DFT results

AgP2 [P21/c], (001) surface, 14.2 Å film by HSE06@PBE (remark: doubtful: the step to a band edge, which was taken from another method's bands, may not hold here) => ionization energy 5.48 eV
ordered Ga$_{0.625}$Al$_{0.375}$N [Cm] by DFT (PBE) => calculated widest gap near the Fermi level 2.771 eV, calculated gap between filled and empty levels 2.771 eV
AlGa$_5$P$_6$ [Cm], (0 1 0) slab, 11.7-Å-thick slab by DFT (PBEsol) => electron affinity 4.18 eV
HfSiC$_2$ [P3m1], (11-20) slab, 5.0-Å-thick slab by HSE03 => work function 3.72 eV
ordered PbS$_{0.2}$Se$_{0.4}$Te$_{0.4}$ [R3m] by DFT (r2SCAN) (remark: doubtful) => hole mass (harmonic mean over directions) 0.141 m_e
K2NaTaNb2O9 [Pm] by DFT (r2SCAN) => energy of mixing from K3TaNb2O9 and Na3TaNb2O9 in the Amm2 structure 1.087 meV/atom
ordered In$_{0.4}$Ga$_{0.2}$Al$_{0.4}$N [R3m], oxygen-for-nitrogen substitution (ON) (next to 3 Ga and 1 In), substitution level 1/15 by MACE-MPA-0 (machine-learned potential) => substitution energy -2.31 eV
TiVO$_4$ [P-42$_1$m], (1 0 0) slab, 4.6-Å-thick slab by DFT (r2SCAN) => density of states within about 0.2 eV of the Fermi level 0.250 states/eV per atom, spin polarisation near the Fermi level 100 %, largest spin moment on one atom 0.944 μB
Cd2In2O5 [P-3m1], sheet, 2 layers by PBE+D3(BJ) => ionization energy 7.64 eV
ordered AlP$_{0.5}$As$_{0.25}$Sb$_{0.25}$ [R3m], (11-20) slab, 10.1-Å-thick slab by hybrid DFT (HSE06) => electron affinity 4.35 eV
germanium(II) sulfide, antimony-for-sulfur substitution (SbS) in a sheet, doped with 6.25% antimony by DFT (r2SCAN) => work function 4.88 eV
ordered HgS$_{0.2}$Se$_{0.4}$Te$_{0.4}$ [R3m], (11-20) slab, 9.0-Å-thick slab by PET-MAD-S 1.6 (machine-learned potential) => surface energy 0.16 J/m2
PtNiGeSi [P2$_1$/m], (0 1 0) slab, 3.6-Å-thick slab by DFT (PBE) => work function 4.52 eV
B$_2$NP [P3m1], (11-20) slab, 5.8-Å-thick slab by hybrid DFT (HSE06) => calculated band gap 1.63 eV
LuCoMnSi$_2$ [I-4m2] by PET-OMat-S (machine-learned potential) => lowest optical phonon at the zone centre (negative if imaginary) 127.3 cm⁻¹
LaPd$_2$Sb$_2$ [P4/nmm], (1 0 0) slab, 7.0-Å-thick slab by PET-OMAD-S (machine-learned potential) => surface energy 0.76 J/m2
BaCd$_2$Sb$_2$ [P-3m1], neutral antimony-site vacancy (VSb), relative to the pure elements, supercell of 30 atoms by SevenNet-l3i5 (machine-learned potential) => defect formation energy 1.05 eV
Ga$_3$Al$_3$Sb$_3$BiAs$_2$ [Cm] by DFT (PBE) => mean distance from Bi to its 4 nearest neighbours 2.765 Å, mean distance from As to its 4 nearest neighbours 2.530 Å
MgCdZnTe3 [P63mc] by DFT (PBEsol) => volume 31.8 Å³/atom
ordered LiCl$_{0.6}$Br$_{0.4}$ [R-3m], (11-20) slab, 3.6-Å-thick slab by DFT (PBE) => electron affinity 1.95 eV
VNbCN [P3m1], (11-20) slab, 4.3-Å-thick slab by SevenNet-0 (machine-learned potential) => surface energy 2.17 J/m2
Co$_3$Si$_2$ [P-6m2], (11-20) slab, 7.5-Å-thick slab by r2SCAN+rVV10 => calculated band gap 0.00 eV
ordered Al$_{0.75}$In$_{0.25}$Sb$_{0.75}$As$_{0.25}$ [R3m] by MACE-MPA-0 (machine-learned potential) => bulk modulus 51 GPa
Ga$_2$AlP$_2$As [Cm] by DFT (PBEsol) => energy of formation -0.42 eV/atom
NaScSTe [R3m], (11-20) slab, 6.0-Å-thick slab by DFT (PBEsol) => ionization energy 4.45 eV
zinc-blende aluminium arsenide [F-43m], (1 1 0) slab, 10.0-Å-thick slab by DFT (PBEsol) => electron affinity 4.67 eV; vs experiment: AlAs (F-43m): electron affinity 3.5 eV (approximate value)
HfIr3, (111) film, about 9 Å thick, with Zr for the outermost Hf by revPBE => density of states within about 0.2 eV of the Fermi level 1.098 states/eV per atom
C54 titanium digermanide, (1 0 0) slab, 6.2-Å-thick slab by DFT (r2SCAN) => work function 4.06 eV
Fe$_3$Pt$_6$NiAg$_2$ [C2/m] by DFT (PBE) => density of states within about 0.4 eV of the Fermi level 0.876 states/eV per atom, spin polarisation near the Fermi level -52.93 %, largest spin moment on one atom 3.249 μB, energy of mixing from FePt2Ni and FePt2Ag in the P4/mmm structure 8.532 meV/atom
ordered Sc$_{0.6}$In$_{0.4}$N [R-3m], neutral scandium-on-indium antisite (ScIn), relative to the pure elements, supercell of 30 atoms by DFT (r2SCAN) (remark: doubtful: it includes the strain energy of another functional's geometry) => defect formation energy -4.54 eV
titanium(IV) oxide [P3$_1$21], (10-11) slab, 3.9-Å-thick slab by DFT (PBEsol) => electron affinity 4.88 eV; vs experiment: TiO2 (phase not stated): electron affinity 4.1 eV (from conduction band minimum versus vacuum)
orthorhombic barium dichloride, lanthanum-for-barium substitution (LaBa), doped with 12.5% lanthanum by DFT (r2SCAN) => net spin moment of the cell 1.002 μB, largest spin moment on one atom 0.392 μB